Simulation summary

DFT-r2SCAN gives an O atom (bonded to 1 In, 1 Ga and 1 Zn; 3.56 Å from the defect) at an O vacancy holding two H (charge 0; as two H on metals; the missing O was bonded to 2 In, 1 Ga and 1 Zn; nearest metals In at 2.0 Å, Ga at 2.3 Å, In at 2.5 Å, Zn at 2.5 Å and Zn at 3.4 Å) in amorphous InGaZnO4 with a low mass density of 4.75 g cm⁻³ (remark: not checked against measurements; a learned potential made the glass; with the core hole its sign may differ) an initial-state O 1s binding-energy shift (relative to its element's mean in the defect-free film) of 0.33 eV and an initial-state O 1s binding-energy shift (relative to the same atom without the defect) of 0.00 eV.